| Compound | Symmetry | Case | Functional | Remark | Result |
|---|---|---|---|---|---|
| Hf$_{2}$Ti$_{4}$In$_{2}$C | I4/mmm, tetragonal | neutral antisite titanium on the hafnium sublattice, 36-atom cell, chemical potentials of the pure elements | GGA-PBEsol | - | E$_{f}$ 0.0 eV |
| BaAg$_{2}$Ge$_{2}$ | - | (100) film, roughly 9 Å in thickness, outermost Ag sites occupied by Au | LDA | doubtful | DOS near E$_{F}$ (about ±0.2 eV) 0.524 states/eV per atom |
| actinium oxychloride (AcOCl) | P4/nmm, tetragonal | (100)-oriented surface, 6.3 Å thin film | GGA-PBEsol | - | electron affinity χ 1.5 eV |
| hexagonal diplatinum silicide | - | nickel dopant on a platinum site (11-fold site), dopant: Ni, 5.56% | r²SCAN | - | cell length a 6.442 Å; cell length c 3.600 Å; average distance from the dopant site to its 11 nearest neighbors 2.736 Å; per-atom volume change ΔV/V$_{0}$ -0.920 % |
| RuCo$_{2}$PtAl$_{4}$ | - | (11-20) film, thickness ≈ 8 Å, indexed as {110} in the underlying cubic cell, Ge substituted for the outermost Al | HSE | - | computed energy band gap 0.0 eV |
| La2Ir4RhGe3 | C222 | Fe substituting for Ir (site 1 of 3), 1 in 12 | r²SCAN | - | DOS near E$_{F}$ (about ±0.4 eV) 0.571 states/eV per atom |
| Zr$_{4}$NiC$_{3}$ | P6$_{3}$/mmc, hexagonal | phosphorus dopant on a carbon site (site 1 of 2), on 1 of 18 sublattice sites | HSE | - | DOS near E$_{F}$ (about ±0.4 eV) 0.244 states/eV per atom |
| CdSn$_{2}$S$_{3}$ | Imm2, orthorhombic | sheet, 1-layer slab | mBEEF | - | computed energy band gap 1.4 eV |